Within MACE-MPA-0 (machine-learned potential), half-Heusler MnPtSn (at p = 6 GPa) (remark: without LO-TO splitting) is found to have a maximum zone-center phonon frequency (no LO-TO splitting) of 172 cm⁻¹.
rhombohedral HfNi2O6Ti [#146] (-1.6% (0001) biaxial strain) was studied in PET-OMat-S (machine-learned potential), where its energy relative to the unstrained structure equals 6.620 meV per atom and its ⟨σ∥⟩ (tension positive) equals -6.041 GPa.
Within r²SCAN, rhombohedral CoIrNi2Si8 [#166] (under uniaxial strain of +2% in the [0001] direction) is found to have an average DOS within approximately ±0.4 eV of the Fermi level of 0.187 states/eV per atom.
rhombohedral Mn3RuSe8 [#148] was studied in GGA-PBE, where its calculated E_gap equals 0.0 eV.
Within rev-vdW-DF2, Si4C3Ge [P3m1] is found to have a calculated E_gap of 0.0 eV.
orthorhombic MoSe4W [#51] (ε_biax = +2% in the (100) plane, all other strains zero) was studied in GFN1-xTB (tight binding), where its energy relative to the unstrained structure equals 8.427 meV per atom and its ⟨σ∥⟩ (tension positive) equals 3.353 GPa.
Within r2SCAN+rVV10, monoclinic MgO2Zn [#12] is found to have a hole eff. mass (directional harmonic avg.) of 1.087 m_0.
trigonal C2GePb3 [#156] was studied in LDA, where its lattice constant a equals 3.675 Å, its unit-cell edge length c equals 22.09 Å, its ρ_calc equals 9.233 g/cm^3, its mean nearest-neighbour distance equals 2.400 Å, its shortest bond length from Ge to its first coordination sphere equals 2.750 Å and its largest Ge–ligand distance in the first coordination shell equals 3.340 Å.
hexagonal AgCu2Sn [#187] was studied in GGA-PBEsol, where its lowest optical phonon frequency at Γ (imaginary shown as negative) equals 69.14 cm⁻¹.
Within PET-OMat-S (machine-learned potential), YRu2P2 [I4/mmm] (-1% uniaxial strain along [001]) is found to have an energy relative to the unstrained structure of 1.103 meV per atom and a uniaxial stress (+ tensile, − compressive) of -2.218 GPa.
Within GFN1-xTB (tight binding), tetragonal AlInP2 [#115] (under uniaxial strain of +0.5% in the [110] direction) is found to have a lowest optical phonon frequency at Γ (imaginary shown as negative) of 67.62 cm⁻¹.
cubic B12Th [#225] (+2.4% (111) biaxial strain) was studied in WC, where its average DOS within approximately ±0.4 eV of the Fermi level equals 0.138 states/eV per atom.